DFT results

compound  system  method  remark  system potential energy measured from that of the unperturbed target and the free projectile [eV]
reconstructed clean β-Si$_{3}$N$_{4}$(0001)  one impact of a neutral 5 eV H atom, at normal incidence, lateral offsets 1.78 Å from N (0.8 Å down from the top) and 0.46 Å from Si (1.9 Å down from the top), surface at 0 K, at F$_{max}$ on the projectile  r²SCAN  not checked against measurements; one trajectory, not a mean  4.15